KCaHoBr₆ (P3̄1c, trigonal) by r²SCAN+rVV10 -> magnitude of the Ca quadrupole coupling constant 0.224 MHz, highest Ca NQR frequency 0.048 MHz, Vzz(Br) -7.96 ×10²¹ V/m², (Vxx − Vyy)/Vzz at the Br site 0.73, magnitude of the Br quadrupole coupling constant 59.4 MHz, highest Br NQR frequency 32.2 MHz
CaAgIn₄ (Cmcm, orthorhombic) by DFT (r2SCAN) -> real part of the relative permittivity at 633 nm -18, imaginary dielectric function ε2(633 nm) 25
NbFe₄Co (F4̄3m, cubic) by DFT (r2SCAN) -> reflection dip wavelength λ_dip 460 nm, reflectivity at the dip wavelength 51 %
Ga(SO4)F (C2/c) by hybrid DFT (HSE06) -> computed direct gap Eg^dir 6.25 eV, computed electronic band gap Eg with SOC included 6.25 eV
CuPtTe₄ (P2/m, monoclinic) by r²SCAN+rVV10 -> DOS(EF) 0.49 per eV per atom
AgInSn₃ (C2/m, monoclinic) by DFT (r2SCAN) -> DOS(EF) 0.42 per eV per atom
Mg₆PtIn (R3̄m, rhombohedral) by DFT (r2SCAN) -> occupation n_5d per Pt atom 9.4, platinum 5d band centre (filled states only, Fermi level at zero) -3.38 eV, occupation n_5s per In atom 1.7, indium 5s band centre (filled states only, Fermi level at zero) -6.01 eV, occupation n_5p per In atom 3.9, indium 5p band centre (filled states only, Fermi level at zero) -2.76 eV
ordered Hf₀.₅Zr₀.₅Pd (Pmc2₁, orthorhombic) by DFT (r2SCAN) -> Drude plasma frequency 2.91 eV, RMS Fermi velocity 2.90 ×10⁵ m/s, resistivity–mean free path product (ρλ) 18.2 ×10⁻¹⁶ Ω m², smallest principal plasma frequency 2.81 eV, maximum Drude plasma frequency 3.08 eV, resistivity–mean free path product along the best axis 16.4 ×10⁻¹⁶ Ω m²
K₄CePr₃S₈ (R3̄m, rhombohedral) by r²SCAN+rVV10 shifted to the HSE06 gap -> long-wavelength limit of the optical refractive index n∞ 2.01, electronic dielectric constant 4.04, optical constant n at 589 nm 2.06, Δn (long-wavelength limit) 0.096, birefringence at 589 nm 0.111, Abbe value 25
ordered YNiI₀.₅Br₀.₅ (P3m1, trigonal) by r²SCAN+rVV10 -> E_form -1.1 eV atom⁻¹
CuAuZn₄ (C2/m, monoclinic) by DFT (r2SCAN) -> Drude plasma frequency 8.42 eV, RMS Fermi velocity 13.2 ×10⁵ m/s, resistivity–mean free path product (ρλ) 9.45 ×10⁻¹⁶ Ω m², smallest principal plasma frequency 7.99 eV, maximum Drude plasma frequency 8.90 eV, resistivity–mean free path product along the best axis 8.56 ×10⁻¹⁶ Ω m²
Zr4IrCu (I422) by DFT (r2SCAN) -> hyperbolic spectral bandwidth Δ(ħω) 0.00 eV, mean imaginary part of the interband dielectric function from 800 to 2500 nm 63
TiTa2W2Mo4 (C2/m) by DFT (r2SCAN) -> CIELAB lightness L* 80, CIELAB red-green coordinate a* 1, CIE b* 1, C* (CIELAB color) 2
NaNd₂RuO₆ (P2₁/c, monoclinic) by DFT (r2SCAN) -> ratio of bulk modulus to shear modulus 2.06, longitudinal wave speed cL 5.63 km s⁻¹, transverse wave speed cT 3.06 km s⁻¹, average sound speed v_avg 3.41 km s⁻¹, Debye temperature TD 433 K, minimal lattice thermal conductivity (k_min) 1.2 W m⁻¹ K⁻¹
orthorhombic SiS2 (Ibam) by r²SCAN+rVV10 -> E_form -0.7 eV atom⁻¹; vs observed: formation enthalpy = -250.6 kJ/mol (298 K)
Ta5Sn2Si (I4/mcm) by DFT (r2SCAN) -> ε″ (interband, 0.5 eV) 66, ε″ (interband, 0.75 eV) 49, ε″ (interband, 1 eV) 41, ε″ (interband, 1.25 eV) 30, ε″ (interband, 1.5 eV) 25, ε″ (interband, 2 eV) 23